Simulation summary

PBE+U run on Ba4CrO8Ta (#65) finished: formation energy = -3.16 eV per atom